formula & case & theory & remark & O K-edge XAS peak position (5th of 5 peaks) [eV] \\
\hline
amorphous phase of InGaZnO4 (270 K/ps quench) & O atom (neighbours Ga at 1.86 Å (which has 4 O), In at 2.15 Å (6 O), In at 2.35 Å (6 O), In at 2.45 Å (6 O)), defect-free, melt-quenched sample 1, broadened by 1 eV, energy scale aligned to the experimental peak of ZnO & LAK with a full core hole on r2SCAN geometries & such values missed their lab check; a learned potential made the glass & 546.7 \\